Calculated properties

ωB97M-V//ωB97X-D3(BJ) gives the reaction NClBr2⁺(g) → NBr2⁺(g) + Cl(g) (remark: not checked against measurements) a dissociation energy (T = 0 K) of 2.08 eV.
ωB97M-V//ωB97X-D3(BJ) predicts that the gas-phase dissociation AsH2Me⁺ → AsH2⁺ + CH3 (remark: not checked against measurements) has a dissociation energy (T = 0 K) of 2.99 eV.